* C54 TiSi2 with S substituted on Si sites at the (101) twin boundary, Si replaced by the solute 2.0 Å from the plane of the boundary, one solute every 0.80 nm², axes a, b, c in order of increasing length: r²SCAN (remark: not checked against measurements) segregation energy from a substitutional site in bulk TiSi2 (negative if bound) 0.33 eV
* a-InGaZnO4 (low density, 4.75 g/cc), O atom (bonded to 4 Zn; 3.71 Å from the defect) at an O vacancy holding two H (charge +2; as one H on metal and a hydroxyl; the missing O was bonded to 1 In and 3 Zn; nearest metals Zn at 1.9 Å, In at 1.9 Å, Zn at 2.0 Å, Zn at 3.1 Å and Zn at 3.2 Å): r²SCAN (remark: such values missed their lab check; a learned potential made the glass) quadrupole coupling C_Q of ¹⁷O -2.64 MHz, field-gradient asymmetry η 0.41
* alpha-quartz silicon dioxide, H-vacancy pair (H_i–V_O), charge +1, atom: Si with 4 O at 1.58 to 1.82 Å, part of the defect: PBEsol ΔSCF on r2SCAN geometries (remark: such values missed their lab check; the frozen core may make Si's shifts 10 to 20% too large) core-level Si 2p binding-energy shift (relative to the perfect crystal) 1.71 eV
* amorphous In-Ga-Zn oxide (In:Ga:Zn = 2:2:1), Ga atom (bonded to 4 O; 2.35 Å from the defect) at interstitial H (charge +1; as a hydroxyl; nearest metals Ga at 2.3 Å, Ga at 2.5 Å, Zn at 2.6 Å, In at 2.7 Å and Zn at 3.2 Å): HSE06 on r2SCAN geometries (remark: such values missed their lab check; a learned potential made the glass) quadrupole coupling C_Q of ⁷¹Ga 10.1 MHz
* pseudomorphic Fe on Cu(110): r2SCAN+rVV10 biaxial misfit strain (positive if stretched) (against fcc (110) at the same volume per atom) -1.0 %
* gas-phase reaction Ir(MeCp)(chd) → Ir(cyclo[CH2CHCHCHCHCH])(MeCp) + H, chd: 1,3-cyclohexadiene: rev-vdW-DF2//PBE0-D3(BJ) (remark: not checked against measurements) reaction enthalpy at 298 K 362.8 kJ/mol
* the gas-phase reaction [BiF3]2 → 2 BiF3: CCSD(T)//PBE0-D3(BJ) (remark: not checked against measurements) dissociation enthalpy at 298 K 77.6 kJ/mol
* reaction Rh(MeCp)* + H* → Rh* + MeCpH* on Rh(211), MeCpH: 1-methylcyclopentadiene: RPBE//rev-vdW-DF2 (remark: the saddle is only one stage's, and another may be higher; the barrier may be too low, as DFT didn't follow the whole path; DFT didn't follow the whole path) activation barrier from the separately adsorbed reactants 1.66 eV
* La-doped wurtzite Al0.67Sc0.33N with La on 12.5% of cation sites, stress-free, Al26Sc16La6N48 SQS supercell, one configuration, monodomain: DFT-LDA (remark: the same calculation in r2SCAN+rVV10 missed its lab check) piezoelectric constant d33 26.1 pm/V, piezoelectric constant d31 -10.6 pm/V, piezoelectric constant d15 -5.8 pm/V, piezoelectric constant d33,f of a clamped film (along c) 12.72 pm/V
* 3R-MoS2 (R3m), interstitial N: r2SCAN+rVV10 with HSE06 band edges (remark: a lower state may be missing) lowest stable charge -1 e
* pristine α-Al2O3(0001), intact adsorbed AlMe2(OiPr), surface concentration Γ = 0.73 nm⁻²: r2SCAN on r2SCAN+rVV10 geometries (remark: at best metastable, as a reacted form is lower) shift of the vacuum level by the adsorbate (relative to the adsorbate-free surface) -0.60 eV
* oxygen vacancy in amorphous mixed In–Zn oxide, metal ratio In:Zn = 1:5, structure 4, 150 atoms per cell: HISS + transition-state theory with r2SCAN prefactors (remark: a learned potential made the glass; not checked against measurements; the highest saddle's energy is only estimated) log10 of the defect's diffusivity in cm²/s (charge +2, at 100 °C) -17.9, log10 of the defect's diffusivity in cm²/s (charge +2, at 200 °C) -14.2, log10 of the defect's diffusivity in cm²/s (charge +2, at 300 °C) -11.9, log10 of the defect's diffusivity in cm²/s (charge +2, at 400 °C) -10.3